Simulation summary

r2SCAN+rVV10 run on Sb_4 cluster adsorbed on Mo(110), most favorable adsorption geometry found, cluster unreacted with the surface (remark: this method missed its lab check; a much lower form may have been missed) finished: cluster binding energy per atom vs. separated adatoms on the surface (positive = bound) = -0.23 eV, single-atom removal energy, referenced to an isolated adatom on the surface = -0.46 eV, per-atom atomization energy of the supported cluster, to free atoms and the bare surface = 4.63 eV, E_2 + E_2 − E_N (adsorbed clusters, N the total number of atoms) = -0.47 eV
ωB97M-V//ωB97X-D3(BJ) run on reaction Mo(CO)₃(NH₃)⁺(g) → Mo(CO)₂(NH₃)(g) + CO⁺(g) (remark: not checked against measurements; far from the other functionals; a ground state's spin is unsure) finished: fragmentation energy at 0 K = 9.70 eV
HSE06-D3(BJ)//r2SCAN+rVV10 run on amorphous Si₃N₄ surface with 4.3 NH₂ nm⁻² and 4.3 NH nm⁻², reaction N-H* + MoCp2H2 → N-MoH2(C5H5)* + CpH (MoCp2H2 = bis(cyclopentadienyl)dihydridomolybdenum), in-plane cell area 1.16 nm² (remark: r2SCAN+rVV10 missed its lab check on barriers; its edge-sharing tetrahedra may be unusually reactive; one patch of a glass that a learned potential made; the slab has a lower form) finished: activation barrier from the adsorbed state = 2.42 eV, transition-state energy referenced to the reactants at infinite separation = 1.42 eV
r2SCAN+rVV10 run on a free-standing (11-20) film of 3 cation layers cut from hexagonal (P-3m1) La2O3, indexed on a 3.9 × 3.9 × 6.1 Å cell, bare (remark: not checked against measurements; the k-mesh can miss a band edge) finished: ionization energy averaged over both surfaces = 4.27 eV, electron affinity E_vac − E_C (avg. of both sides) = 1.10 eV, calculated VBM–CBM gap (counting any surface states) = 3.2 eV
r2SCAN run on amorphous InGaZnO4 of low density (4.75 g/cm³), O atom (bonded to 3 In; 3.18 Å from the defect) at interstitial H (charge +1; as a hydroxyl; nearest metals In at 2.8 Å, In at 2.8 Å, Ga at 2.8 Å, In at 2.9 Å and Ga at 2.9 Å) (remark: not checked against measurements; a learned potential made the glass; without the cell's charged background, about 0.2 eV higher per unit of positive charge; with the core hole its sign may differ) finished: O 1s binding energy shift without final-state effects, relative to the O average in the defect-free film = 0.02 eV, defect-induced initial-state shift in the O 1s binding energy of the same atom = 0.15 eV
LDA on r2SCAN+rVV10 geometries run on free-standing (101) slab of tetragonal (P42/nmc) HfO₂ with 6 cation layers, indexed using lattice constants 3.6 × 3.6 × 5.2 Å, uncoated, 1 V_O and 2 Hf-site Y per lateral cell of 45 Å², dopants confined to the second cation plane from the top (remark: not checked against measurements; the doped film is only metastable) finished: dissolution energy of bixbyite Y₂O₃ with displaced host cations forming monoclinic HfO₂ = -0.692 eV per Y, doping-induced shift of the dopant-side vacuum level relative to the far-side vacuum level = -1.04 eV
PBEsol (partly with r2SCAN force constants) + T-matrix and Boltzmann transport run on alpha-aluminum oxide [R3̄c], Gd_Al, direction-averaged value for charge-neutral defects (remark: the same calculation in r2SCAN missed its lab check; may not be converged in the phonon mesh) finished: defect density required to reduce the lattice thermal conductivity by 10% at room temperature = 1.3e+19 cm⁻³, defect density required to reduce the lattice thermal conductivity by 50% at room temperature = 2.3e+20 cm⁻³
ωB97M-V//ωB97X-D3(BJ) run on gaseous WF3⁻, anion of: tungsten trifluoride finished: spin degeneracy of the electronic ground state = 3
r2SCAN+rVV10 run on otherwise H-covered Si(110), gain peak (mostly the Ge-H stretch of GeH bonded to Ge and two Si) in the infrared difference spectrum (after less before, reacting groups only, field normal to the surface, 20 cm-1 line width) of the step SiH4(g) → SiH3* + H* (at two bonded surface atoms (bare Ge and bare Ge)), 1.3 nm² cell (remark: the product may have lower forms) finished: vibrational frequency in the harmonic approximation = 2060 cm^-1
harmonic transition-state theory on optB88-vdW//rev-vdW-DF2 run on reaction Ru(dmpd)2* + H* → Ru(dmpd)* + Hdmpd* on Ru(0001) precovered with 10.1 H per nm², 1.59 nm² cell, Hdmpd: 2,4-dimethyl-1,3-pentadiene, dmpd: 2,4-dimethylpentadienyl (remark: the same calculation in rev-vdW-DF2 missed its lab check on clean surfaces' barriers; the search may have missed a lower arrangement of the layer; the path may rise further; the barrier may be too low, as DFT didn't follow the whole path; a lower path may have been missed; only an estimate, as no saddle converged; may be too fast, as any rise to the separated fragments isn't counted) finished: 200 °C forward rate constant per site at unit coverages, log10(k/s⁻¹) = -0.3, 300 °C forward rate constant per site at unit coverages, log10(k/s⁻¹) = 2.2, 400 °C forward rate constant per site at unit coverages, log10(k/s⁻¹) = 4.0
HSE06-D3(BJ)//r2SCAN+rVV10 run on Si(001)-(2×1)-H surface, one P atom located just below the surface reaction site, reaction Si2H6(g) + H* → SiH3* + SiH4(g) (exchange with a surface group; the molecule's Si atom gives one of its own H atoms to the leaving group, and takes the surface's) at a surface Si atom, in-plane supercell area 2.36 nm² (remark: not checked against measurements; its electronic state is in doubt) finished: activation energy from the adsorbed state = 1.91 eV, apparent barrier referenced to separated reactants = 1.40 eV, reverse barrier height with respect to the products in their adsorbed state = 2.01 eV, overall kinetic barrier for reaction and desorption (largest cumulative climb between any state and a later one) = 1.91 eV
transition-state theory on optB88-vdW//r2SCAN+rVV10 run on clean (100)-oriented TiN surface, reaction MoCl5 → MoCl4* + Cl* at a full inhibitor layer of thiophene (bound by thiophene → C4H3S* + ½ H2; 3.9 per nm²), A = 1.78 nm², P = 10 Pa (remark: not checked against measurements; no saddle was found; the product can fall back, so it assumes a further step that takes 1 s; the products lie above the transition state; with estimated vibrations) finished: log10 of net reaction events per site per second at 250 °C, disregarding competing reactions = -7.5, log10 of net reaction events per site per second at 400 °C, disregarding competing reactions = -5.8, log10 of net reaction events per site per second at 550 °C, disregarding competing reactions = -5.4